Crystal	Space group	Case	Functional	Remark	Result	experimental value
orthorhombic Nb3CN2	No. 38	vanadium dopant on a Nb site (next to 6 N), with 16.7% vanadium	r2SCAN+SOC	doubtful: the average over energy may be far from the value at the Fermi level itself, and can even change the other way	average DOS within approximately ±0.4 eV of the Fermi level 0.426 states/eV per atom	-
tetragonal Ni3Co3Fe2	No. 115	-	LDA (VWN)	-	average DOS within approximately ±0.4 eV of the Fermi level 0.980 states/eV per atom; spin polarisation of the electronic states near the Fermi level -44.13 %; maximum local spin moment 2.710 Bohr magnetons	-
fluorite-type nickel disilicide	-	neutral antisite Si on the Ni sublattice (SiNi), supercell of 24 atoms	MS2	-	average DOS within approximately ±0.4 eV of the Fermi level 0.283 states/eV per atom	-
hcp magnesium	-	-	RPBE	-	average DOS within approximately ±0.4 eV of the Fermi level 0.393 states/eV per atom	-
InAl2N2P	P3m1	Ge substituting for N (next to 1 Al), 1 in 8	DFT-PBEsol	-	average DOS within approximately ±0.4 eV of the Fermi level 0.165 states/eV per atom	-
hexagonal TaZrN2	No. 187	vanadium dopant on a Zr site, 1 out of 9	DFT-PBE	-	average DOS within approximately ±0.4 eV of the Fermi level 0.347 states/eV per atom	-
murashkoite (iron monophosphide)	-	neutral C in an interstitial position (C_i), supercell of 32 atoms	DFT-PBEsol	-	average DOS within approximately ±0.4 eV of the Fermi level 0.462 states/eV per atom; net spin magnetisation per cell 0.079 Bohr magnetons; maximum local spin moment 0.564 Bohr magnetons	-
cubic ruthenium	No. 225	-	DFT-PBE	-	average DOS within approximately ±0.4 eV of the Fermi level 1.140 states/eV per atom; Voigt–Reuss–Hill shear modulus 179.4 GPa; modulus of elasticity (Hill average) 450.5 GPa; elastic tensor component C11 466.1 GPa; elastic tensor component C12 228.6 GPa; elastic tensor component C44 236.5 GPa	Ru (P63/mmc): shear modulus = 172.6 GPa, Young's modulus = 414 GPa (static)
orthorhombic Ge2Si5C	No. 25	-	GFN1-xTB (tight binding)	-	average DOS within approximately ±0.4 eV of the Fermi level 0.094 states/eV per atom	-
rhombohedral Hg2MgLi4Ge	No. 160	-	DFT-PBE	-	average DOS within approximately ±0.4 eV of the Fermi level 0.246 states/eV per atom	-
trigonal GeSi5C5Sn	No. 156	-	DFT-PBE	-	average DOS within approximately ±0.4 eV of the Fermi level 0.140 states/eV per atom	-
orthorhombic Ta2Ti3Si3	No. 40	Al dopant on a Si site (AlSi) (site 3 of 3), 1 out of 12	DFT (r2SCAN)	-	average DOS within approximately ±0.4 eV of the Fermi level 0.685 states/eV per atom	-